## zinc blende gallium arsenide (space group F-43m), vacancy on the As sublattice, charge +2, spin 1/2, about C3v symmetry, nucleus: As with 4 Ga at 2.45 to 2.46 Å, 6.03 Å from the atom with the most spin, mean of 6 alike
r2SCAN on HSE06 geometries results
remark: this charge is never the stable one; the isotropic part lacks core polarization; in a test radical the isotropic part was over 25% off the all-electron value
isotropic hyperfine coupling to arsenic-75: 16.4 MHz
b(⁷⁵As) (anisotropic hf term, A∥ = a + 2b): 1.37 MHz